Calculated properties

| formula | symmetry | functional | remark | net magnetic moment μ [μB per atom] |
|---|---|---|---|---|
| MnMoN | Pmn21 | PBEsol | - | 0.00 |
| F7LaRu | P21/c | r2SCAN+rVV10 | the magnetic order is undecided | 0.22 |
| Fe3Sn4V3 | R3m | r2SCAN | the magnetic order is undecided | 0.00 |
| CoGe2Ni2 | Pmn21 | r2SCAN | - | 0.00 |
| MgO6Os2 | P42/mnm | r2SCAN | - | 0.00 |
| IrMn | P63/mmc | r2SCAN | - | 0.00 |
| Co4GeSi | Pmn21 | r2SCAN | - | 0.54 |
| MgRu2Se5 | Pmn21 | r2SCAN+rVV10 | - | 0.00 |